First-principles data

* SrCa3Pb2Sn2O12 (P1, No. 1): PBEsol enthalpy of formation -2.07 eV per atom